According to r2SCAN, a (100)-oriented surface of CaSrGe (No. 129) (7.3 Å thin film) has a surface energy per unit area of 0.72 J/m2.
According to r2SCAN, a (100)-oriented surface of SnRu2Mg2 (No. 127) (9.9 Å thin film) has a surface energy per unit area of 1.56 J/m2.
According to PBEsol, the (10-10) surface of TiNbMo4Ru2 (R-3m) (5.1 Å film) has a surface energy per unit area of 2.61 J/m2.
At the LDA level, a (10-10)-oriented surface of 2H-AlCuO2 (12.3 Å thin film) (remark: doubtful: it includes the strain energy of another functional's geometry) shows a surface energy per unit area of 1.29 J/m2.
According to HSE06, a (101)-oriented surface of AuLaO (No. 129) (10.6 Å thin film) has a surface energy per unit area of 0.61 J/m2.
At the PET-OMAD-S+D3(BJ) (machine-learned potential) level, a (010)-oriented surface of CdMgTe2 (No. 8) (9.2 Å thin film) shows a surface energy per unit area of 0.50 J/m2.
At the PBEsol level, a (11-20)-oriented surface of TiZrB4 (No. 191) (4.6 Å thin film) shows a surface energy per unit area of 3.89 J/m2.
According to r2SCAN+SOC, a (11-20)-oriented surface of InLaSr (No. 194) (11.2 Å thin film) has a surface energy per unit area of 0.82 J/m2.
According to r2SCAN+SOC, a (010)-oriented surface of Al2ZnPt3Zr3 (No. 38) (12.2 Å thin film) (remark: doubtful: it includes the strain energy of another functional's geometry) has a surface energy per unit area of 2.16 J/m2.
According to HSEsol, a (100)-oriented surface of Nb2TaGe2 (No. 127) (3.4 Å thin film) (remark: doubtful: it includes the strain energy of another functional's geometry) has a surface energy per unit area of 2.76 J/m2.
At the PBEsol level, a (110)-oriented surface of rutile VO2 (6.4 Å thin film) shows a surface energy per unit area of 0.36 J/m2.
At the SevenNet-l3i5 (machine-learned potential) level, a (010)-oriented surface of NiPd6Co2 (No. 69) (11.1 Å thin film) shows a surface energy per unit area of 1.21 J/m2.